Calculated properties

Q: What does PET-OMAD-S (machine-learned potential) give for B3 MgTe?
A: The isotropic aggregate VP is 3.722 km/s, the speed of sound (shear waves, polycrystal) is 1.549 km/s and the ΘD (elastic) is 162.1 K.

Task: estimate the r2SCAN result for Zn2SSe (P3m1).
Answer: reciprocal of the direction-averaged inverse hole effective mass 0.381 m₀

Task: estimate the SevenNet-l3i5 (machine-learned potential) result for ScBiAl2O6 (R3).
Answer: cell volume per atom 10.7 Å³ per atom

Task: estimate the PBEsol result for Mg2GeSiN4 (Pc) (+0.8% uniaxial strain along [100]).
Answer: reciprocal of the direction-averaged inverse hole effective mass 1.570 m₀, E(ε) − E(0) 0.572 meV per atom and tension-positive uniaxial stress 2.076 GPa

Q: What does PBE give for trigonal PbZn5SeTe5 (P3m1)?
A: The cell volume per atom is 31.0 Å³ per atom.

Q: What does PBEsol give for trigonal Pb2SnSe3 (P-3m1) (on the lattice of Pb2SnS3)?
A: The B0 is 83 GPa.

Q: What does PBE give for cubic LiPdAl2 (Fm-3m)?
A: The heat of formation is -0.63 eV atom⁻¹.

Q: What does vdW-DF give for tetragonal CoPtNi2 (P4mm)?
A: The net magnetic moment μ is 0.83 μB per atom.

Task: estimate the MACE-MPA-0 (machine-learned potential) result for tetragonal Mg4GeSiO8 (I-4).
Answer: B0 93 GPa

Task: estimate the HSE06@PBE result for GeSiC2 (P3m1) (on the lattice of SnSiC2).
Answer: computed minimum vertical band gap 3.590 eV

Q: What does WC give for anatase-type ZrO2 (I41/amd) (+3% uniaxial strain along [001], other dimensions held)?
A: The E(ε) − E(0) is 8.599 meV per atom and the tension-positive uniaxial stress is 6.385 GPa.

Task: estimate the PBEsol result for MoWO6 (Amm2) (-1.6% biaxial strain in the (001) plane) (remark: doubtful).
Answer: reciprocal of the direction-averaged inverse hole effective mass 1.508 m₀